r2SCAN ΔSCF run on zinc blende SiGe, Cu atom occupying a Si lattice site (Cu_Si), an ordered alloy, charge -3, atom: Cu with 4 Ge at 2.29 Å, part of the defect (remark: such values missed their lab check, which had only other elements; one k-point can split like atoms by about 0.3 eV) finished: Cu 2p core-level shift with respect to the copper interstitial in the +1 charge state = -2.33 eV, initial-state Cu 2p binding-energy shift with respect to the Cu interstitial with charge +1 = -1.77 eV, final-state contribution to the Cu 2p core-level shift relative to interstitial Cu in charge state +1 = -0.56 eV
PBEsol ΔSCF on r2SCAN geometries run on Cu2O (Pn-3m), Zn on Cu's site next to a vacancy of O, charge -1, atom: Cu with 1 O at 1.94 Å, 2 Cu at 2.34 to 2.38 Å and 1 Zn at 2.58 Å, 1.5 Å from the defect (remark: such values missed their lab check, which had only other elements; less sure, as charge may have moved towards the hole) finished: Cu 2p binding energy shift with respect to the pristine bulk = -0.49 eV
PBEsol ΔSCF on r2SCAN geometries run on alpha-Al2O3, Ga–Cu defect pair (Ga_Al–Cu_i), charge +1, atom: Cu with 6 O at 2.05 to 2.07 Å and 2 Al at 2.18 to 2.20 Å, part of the defect (remark: such values missed their lab check, which had only other elements) finished: ΔEB(Cu 2p) relative to Cu_Al (q = -2) = 2.65 eV